Computed values

Calculations on AlCInO in P3m1, no. 156 ((0001) biaxial strain, ε = -1.2%) with PBE+D3 (remark: doubtful: the average over energy may be far from the value at the Fermi level itself, and can even change the other way) yield a D(E) averaged from about 0.2 eV below to about 0.2 eV above E_F of 0.138 states/eV per atom.
With DFT-r2SCAN, we obtain for CaMg4Nd in F-43m, no. 216 (remark: not the ground state) a D(E) averaged from about 0.2 eV below to about 0.2 eV above E_F of 1.354 states/eV per atom, a spin polarization ratio near the Fermi energy of 43.73 % and a largest on-site spin moment of 3.744 Bohr magnetons.
Calculations on Ga3Y in Pm-3m, no. 221 with DFT (LDA) yield a D(E) averaged from about 0.2 eV below to about 0.2 eV above E_F of 0.395 states/eV per atom and an average Fermi velocity of 7.568 10⁵ m/s.
Calculations on Fe2LaPb2 in I4/mmm, no. 139 with DFT-PBEsol yield a D(E) averaged from about 0.2 eV below to about 0.2 eV above E_F of 0.848 states/eV per atom, a spin polarization ratio near the Fermi energy of -37.62 % and a largest on-site spin moment of 2.637 Bohr magnetons.
Calculations on CuNi2PdSn4 in P2/m, no. 10 with DFT-PBE yield a D(E) averaged from about 0.2 eV below to about 0.2 eV above E_F of 0.455 states/eV per atom.
Calculations on SiYb in Cmcm, no. 63 ((100) biaxial strain, ε = +3%) with DFT-PBE (remark: doubtful) yield a D(E) averaged from about 0.2 eV below to about 0.2 eV above E_F of 0.396 states/eV per atom, an average Fermi velocity of 4.330 10⁵ m/s and a strain energy per atom of 14.21 meV atom⁻¹.
Calculations on a sheet of PbGeCTe with rSCAN yield a D(E) averaged from about 0.2 eV below to about 0.2 eV above E_F of 0.214 states/eV per atom.
With DFT-PBE, we obtain for a 2D slab of Mo3SnTe8 (+2.4% in-plane biaxial strain) a D(E) averaged from about 0.2 eV below to about 0.2 eV above E_F of 0.488 states/eV per atom.
Calculations on HfSi4V2Zr in Pmm2, no. 25 with TPSS yield a D(E) averaged from about 0.2 eV below to about 0.2 eV above E_F of 0.481 states/eV per atom.
With rev-vdW-DF2, we obtain for CMoV in P3m1, no. 156 a D(E) averaged from about 0.2 eV below to about 0.2 eV above E_F of 0.497 states/eV per atom and an average Fermi velocity of 4.573 10⁵ m/s.
Calculations on PRuSc in P-62m, no. 189 (+2% (0001) biaxial strain, out-of-plane dimension fixed) with DFT (LDA) yield a D(E) averaged from about 0.2 eV below to about 0.2 eV above E_F of 0.353 states/eV per atom.
Calculations on PbZnSiS4 in R3m (at 6 GPa) with DFT (LDA) yield a D(E) averaged from about 0.2 eV below to about 0.2 eV above E_F of 0.276 states/eV per atom.
With r2SCAN+D3(BJ), we obtain for HfTe2 in P63/mmc, no. 194 a D(E) averaged from about 0.2 eV below to about 0.2 eV above E_F of 0.177 states/eV per atom, a G_Hill of 17.28 GPa, an aggregate Young's modulus Y (VRH) of 43.70 GPa, an energy difference ΔE with respect to the octahedral 1T phase of 150.1 meV atom⁻¹ and a Voigt-Reuss-Hill Poisson ratio ν_VRH of 0.264.
With DFT-PBE, we obtain for CoGe2Ni in Pmn21, no. 31 ((001) biaxial strain, ε = +2%) a D(E) averaged from about 0.2 eV below to about 0.2 eV above E_F of 0.444 states/eV per atom, a strain energy per atom of 7.358 meV atom⁻¹ and a mean in-plane normal stress in the tension-positive convention of 4.299 GPa.
With PBE+D3(BJ), we obtain for S2Ti in P-3m1, no. 164 ((0001) biaxial strain, ε = +1%) (remark: doubtful) a D(E) averaged from about 0.2 eV below to about 0.2 eV above E_F of 0.162 states/eV per atom.
Calculations on Co2Nb in P6422, no. 181 (P = 4.5 GPa) with DFT-PBE yield a D(E) averaged from about 0.2 eV below to about 0.2 eV above E_F of 1.220 states/eV per atom, a spin polarization ratio near the Fermi energy of -34.38 % and a largest on-site spin moment of 0.223 Bohr magnetons.